Computed values

With HSE, we obtain for Cs-I (r²SCAN geometry) a vF (Fermi-surface average) of 6.84 ×10⁵ m/s.
With transition-state theory on r²SCAN+rVV10, we obtain for Mo(CO)6 adsorbed on a full inhibitor layer of 1-hexyne (bound by BuCCH → C6H9* + ½ H2; 5.4 per nm²) on W (110), bare (surface cell area 1.48 nm²) (remark: not checked against measurements; with estimated vibrations) a log10 of the rate coefficient for molecular desorption in s⁻¹ at 150 °C of 12.3.
With r²SCAN+rVV10, we obtain for one Kr atom on free-standing monolayer h-BN with a four-atom hole (one N and its three neighbours) whose 6 rim atoms are replaced by O (at the transition state for passing through) a distortion energy of the sheet of 0.65 eV and a net spin magnetic moment μs of 0.00 Bohr magnetons.
Calculations on the etch step (*O)2(*SiF)SiF + F(g) → (*O)(*SiF)SiF2 + *O• (F• breaking the Si-O back bond, from the Si side; O inserted in two of its back bonds) on Si(100)(2×1)-F, one F atop each dimer atom (1.18 nm² supercell) with HSE06-D3(BJ)//r²SCAN+rVV10 with a ωB97M-V cluster correction (remark: r2SCAN+rVV10 missed its lab check on barriers; a barrierless path may exist; its electronic state is in doubt; other bonds change too; semilocal DFT tends to lower or remove radicals' barriers; the saddle covers only a later part of the step; the saddle covers only part of the step) yield an Ea,rev of 1.62 eV.
With RPBE on r²SCAN+rVV10 geometries, we obtain for one Mo atom on a free-standing octahedral (1T) PtS2 monolayer missing one S atom from its upper face (remark: the same calculation in r2SCAN+rVV10 missed its lab check) an ETS (through-sheet penetration, free atom = 0) of -1.59 eV and an energy at the top of the pass-through path measured from the adatom state on the pristine monolayer of 0.21 eV.
Calculations on one H2O molecule in Sc2O3 glass with r²SCAN on r²SCAN+rVV10 geometries (remark: not checked against measurements; a learned potential made the glass; for the intact gas, which may also react with the glass) yield a solution energy E_sol at the lowest-energy site (gas-phase reference, negative = bound, median over 5 simulation cells) of 0.09 eV.
With PBEsol + Boltzmann transport with a constant mean free path, we obtain for YNi2Si2 in I4/mmm, no. 139 (r²SCAN geometry) (remark: not checked against measurements) a transverse orbital magnetoresistance Δρ/ρ at Bλ = 100 T nm (averaged over three axes) of 0.84 %, a transverse orbital magnetoresistance Δρ/ρ at Bλ = 1000 T nm (averaged over three axes) of 22 %, a longitudinal orbital MR ratio [ρ(B) − ρ(0)]/ρ(0) at Bℓ = 100 T nm, three-axis mean of 0.42 % and a longitudinal orbital MR ratio [ρ(B) − ρ(0)]/ρ(0) at Bℓ = 1000 T nm, three-axis mean of 10 %.
Calculations on the surface step AlH(CH3)2* + TaCl5* → AlH(CH3)2Cl* + TaCl4* on the aluminum-terminated (110) face of Al3Ta with harmonic transition-state theory on RPBE//rev-vdW-DF2 yield a log10 of the forward rate constant in site⁻¹ s⁻¹ at 200 °C and unit coverages of 5.4, a log10 of the forward rate constant in site⁻¹ s⁻¹ at 300 °C and unit coverages of 6.6 and a log10 of the forward rate constant in site⁻¹ s⁻¹ at 400 °C and unit coverages of 7.4.
Calculations on a Cl atom (bonded to Al of the surface) of reacted Cl2 (split into Cl (on O) and Cl (on Al)) on bare, unpassivated (0001) surface of the α polymorph of Al2O3 (adsorbed at an areal density of 0.73/nm²) with r²SCAN on r²SCAN+rVV10 geometries (remark: other products may be lower) yield a net Bader charge of the chlorine atom in the ground state of -0.84 e, a QTAIM charge of Cl in the presence of the core hole, including the hole's charge of 0.03 e and a Bader electron gain ΔN of the adsorbate in response to core ionization (overestimates the transferred charge) of 0.15.
With CCSD(T)//ωB97X-D3(BJ), we obtain for the gas-phase dissociative electron attachment e⁻ + SiH3(tBu) → SiH3 + tBu⁻ (remark: not checked against measurements) a thermodynamic threshold energy at 0 K of 3.39 eV.
With PBEsol ΔSCF on r²SCAN geometries, we obtain for an As_O center in α-quartz SiO2 (charge -1, atom: As with 2 Si at 2.18 to 2.19 Å, part of the defect) (remark: such values missed their lab check) an As 3d binding energy minus that of arsenic substituting for silicon in charge state +1 of -8.45 eV.
Calculations on an ordered monolayer of the thiol C12H10S (R-SH → RS* + ½ H2, R = biphenyl-4-yl) on bare (100)-oriented copper surface (coverage 4.51 molecules nm⁻², 2 per surface cell) with optB88-vdW on rev-vdW-DF2 geometries (remark: not checked against measurements; without the metal adatoms that real thiolates bind) yield a monolayer formation energy per molecule from the uncoated substrate and the vapor (negative values favorable) of -2.35 eV.